## Rb3K(CO3)2 (P-3m1)
DFT (r2SCAN) results
electric field gradient (EFG) Vzz at oxygen nuclei: -12.3 ×10²¹ V/m²
asymmetry parameter η of the O EFG tensor: 0.94
O quadrupolar coupling constant CQ (absolute value): 7.60 MHz
highest ν_NQR(O): 2.03 MHz

## K4Pa3NpN8 (R-3m)
r²SCAN shifted to the HSE06 gap results
n∞: 2.34
clamped-ion dielectric permittivity ε(∞): 5.48
index of refraction at 589 nm: 2.46
Δn(λ → ∞): 0.423
refractive-index anisotropy at 589 nm: 0.498
photon energy hν at the 1 per micron onset of direct absorption: 2.80 eV

## triclinic RbPuGe₂Br₈ (#2)
r²SCAN+rVV10 results
formation energy: -1.21 eV per atom

## orthorhombic CsCuPuS₃ (#63)
r²SCAN+rVV10 shifted to the HSE06 gap results
refractive index along the a axis at 589 nm: 3.34
refractive index n along [010] at λ = 589 nm: 2.37
real part of the refractive index for E ∥ c at 589 nm: 4.02

## monoclinic Rb₃Sc₂UTe₆ (#12)
r²SCAN+rVV10 results
rubidium 4p occupation number per atom: 6.0
occupied Rb 4p band center relative to the valence band maximum: -12.43 eV
scandium 3d occupation number per atom: 1.6
occupied Sc 3d band center relative to the valence band maximum: -2.89 eV
uranium 6d occupation number per atom: 2.0
uranium 5f occupation number per atom: 3.2

## rhombohedral HoMo₆S₈ (#148)
DFT (r2SCAN) results
L* (CIELAB colour): 73
a*: -1
b* (CIELAB color): 6
C*: 6

## orthorhombic VMn₂Rh₃ (#47)
DFT (r2SCAN) results
unscreened plasma frequency: 3.65 eV
√⟨v_F²⟩: 3.56 ×10⁵ m/s
bulk resistivity × electron mean free path: 14.1 ×10⁻¹⁶ Ω m²
ωp,min: 2.75 eV
largest principal value of ωp: 4.54 eV
product of bulk resistivity and mean free path (ρ0λ) along the optimal axis: 9.19 ×10⁻¹⁶ Ω m²

## tetragonal Ra₄PbSe₅ (#79)
r²SCAN+rVV10 results
energy above the convex hull: 17 meV per atom
cohesive energy (E_coh): 4.25 eV per atom
ρ: 6.65 g cm⁻³
spin-orbit-corrected formation energy per atom: -1.898 eV per atom

## triclinic WNi₆Pt₂ (#2)
DFT (r2SCAN) results
ρ × λ (worst axis): 16.9 ×10⁻¹⁶ Ω m²
current spin polarization: 20 %

## rhombohedral Zr₂Ti₃Ru (#166)
DFT (r2SCAN) results
compression modulus: 134 GPa

## monoclinic CuAsTe (#12)
DFT (r2SCAN) results
tellurium 5s occupation number per atom: 1.9
barycentre of the filled part of the Te 5s band referenced to the Fermi energy: -11.13 eV
tellurium 5p occupation number per atom: 4.3
barycentre of the filled part of the Te 5p band referenced to the Fermi energy: -2.74 eV

## AgAu3Sn2 (Cmcm)
DFT (r2SCAN) results
ρ × λ (worst axis): 16.7 ×10⁻¹⁶ Ω m²

## tetragonal VCrAl (#107)
DFT (r2SCAN) results
formation energy: -0.22 eV per atom

## rhombohedral NiPdO₃ (#148)
r²SCAN+U results
hydrostatic pressure coefficient of the energy gap: 5.5 meV/GPa
calculated V(dE_g/dV): -1.09 eV
calculated direct band gap deformation potential ∂Eg,dir/∂ln V: -0.84 eV
relative change in magnetic moment per unit volumetric strain, (dM/M)/(dV/V): 0.07
bulk modulus: 199 GPa

## CsNaCeF6 (P-31c)
r²SCAN with spin–orbit coupling results
valence-band spin splitting Δv: 0.00 meV
valence-band spin-splitting strength αv: 0.00 eV Å
conduction-band spin splitting Δc: 0.00 meV
CB spin-splitting coefficient α: 0.00 eV Å

## spinel HgCr₂O₄
r²SCAN+U results
average spin moment per Cr atom including induced moments: 3 Bohr magnetons